| compound | space group | system | theory | result |
|---|---|---|---|---|
| AlMoRh2 | I4/mmm, no. 139 | - | DFT (PBEsol) | lowest optical phonon at the zone centre (negative if imaginary) 109.5 cm⁻¹ |
| AlPS3Se | P1, no. 1 | -0.8% biaxial strain in the (001) plane | r2SCAN meta-GGA | lowest optical phonon at the zone centre (negative if imaginary) 83.44 cm⁻¹; mean electronic relative permittivity 5.031; long-wavelength refractive index (mean over directions) 2.243 |
| AuNiSbSn | P3m1, no. 156 | - | HSE06 hybrid DFT | lowest optical phonon at the zone centre (negative if imaginary) 76.79 cm⁻¹ |
| beta-HgS | F-43m | -0.5% uniaxial strain along [001] | BLYP | lowest optical phonon at the zone centre (negative if imaginary) 133.5 cm⁻¹ |
| cuprite (Cu2O) | - | at 4 GPa | DFT (PBEsol) | lowest optical phonon at the zone centre (negative if imaginary) 64.51 cm⁻¹ |
| fluorite-type NiSi2 | - | +3.6% biaxial strain in the (111) plane | GFN1-xTB (tight binding) | lowest optical phonon at the zone centre (negative if imaginary) 128.6 cm⁻¹ |
| In7P2As3Sb2 | R3m | -1.5% uniaxial strain along [1-100] | DFT (PBEsol) | lowest optical phonon at the zone centre (negative if imaginary) 21.62 cm⁻¹ |
| GeHfS6Zr | P3m1, no. 156 | on the lattice of ZrTiGeS6 | rVV10 | lowest optical phonon at the zone centre (negative if imaginary) 25.99 cm⁻¹ |
| CuHfSi2 | P4/nmm, no. 129 | - | PET-OMat-S (machine-learned potential) | lowest optical phonon at the zone centre (negative if imaginary) 98.03 cm⁻¹ |
| Mg3S2Se4Zn3 | Cm, no. 8 | +2% uniaxial strain along [010], other dimensions held | HSE06 hybrid DFT | lowest optical phonon at the zone centre (negative if imaginary) 56.19 cm⁻¹ |
| Sr2La2O2S3 | C2/m | - | DFT (PBEsol) | lowest optical phonon at the zone centre (negative if imaginary) 77.32 cm⁻¹; mean electronic relative permittivity 4.813; long-wavelength refractive index (mean over directions) 2.194 |
| ScCo2In | Fm-3m | - | SevenNet-l3i5 (machine-learned potential) | lowest optical phonon at the zone centre (negative if imaginary) 105.4 cm⁻¹ |
| MoNb2Zn | P4/mmm, no. 123 | -0.75% uniaxial strain along [110] | r2SCAN meta-GGA | lowest optical phonon at the zone centre (negative if imaginary) 137.1 cm⁻¹ |
| VTe2 | P63mc | - | r²SCAN+D3(BJ) | lowest optical phonon at the zone centre (negative if imaginary) -29.90 cm⁻¹ |
| MgH4O2I2 | C2/m | - | SevenNet-l3i5 (machine-learned potential) | lowest optical phonon at the zone centre (negative if imaginary) 36.81 cm⁻¹ |
| gamma-BrH4N | P4/nmm, no. 129 | +1.5% uniaxial strain along [100] | HSE06+D3 | lowest optical phonon at the zone centre (negative if imaginary) 72.85 cm⁻¹ |
| AgAuO4Sr2 | C2/m, no. 12 | -0.5% biaxial strain in the (100) plane | DFT (PBEsol) | lowest optical phonon at the zone centre (negative if imaginary) 57.81 cm⁻¹ |
| AuCNO | Cmcm, no. 63 | - | r²SCAN+D3(BJ) | lowest optical phonon at the zone centre (negative if imaginary) 28.79 cm⁻¹ |
| Cu4MgNb | F-43m, no. 216 | - | DFT (PBEsol) | lowest optical phonon at the zone centre (negative if imaginary) 97.62 cm⁻¹ |
| Ni2Ti | Fd-3m, no. 227 | -0.8% uniaxial strain along [001] | DFT (PBEsol) | lowest optical phonon at the zone centre (negative if imaginary) -40.23 cm⁻¹ |
| WFe3Si2 | P4/mmm | +1.5% uniaxial strain along [100] | HSE06 hybrid DFT | lowest optical phonon at the zone centre (negative if imaginary) 128.8 cm⁻¹ |
| Pb2Se4SrTl2 | C2/m, no. 12 | - | r2SCAN meta-GGA | lowest optical phonon at the zone centre (negative if imaginary) 13.90 cm⁻¹ |
| ordered VTa0.5Nb0.5C2 | Pmm2, no. 25 | - | MACE-MPA-0 (machine-learned potential) | lowest optical phonon at the zone centre (negative if imaginary) 117.5 cm⁻¹ |
| KCuC2 | P42/mmc | - | r2SCAN meta-GGA | lowest optical phonon at the zone centre (negative if imaginary) 47.72 cm⁻¹ |